Calculated properties

loss of H⁻ from PH2Br on gas-phase electron attachment to leave neutral PHBr | PBE0-D3(BJ)//ωB97X-D3(BJ) (remark: not checked against measurements) | thermodynamic threshold energy at 0 K: 2.54 eV
a-Si3N4 with 4.3 NH2/nm² and 4.3 NH/nm², reaction N-H* + RuO4 → N-RuO3(OH)*, cell footprint 1.16 nm² | rev-vdW-DF2//r2SCAN+rVV10 (remark: r2SCAN+rVV10 missed its lab check on barriers; a lower path may exist; a spin crossing wasn't calculated; its edge-sharing tetrahedra may be unusually reactive; one patch of a glass that a learned potential made; the slab has a lower form) | transition-state energy relative to the separated reactants: 0.48 eV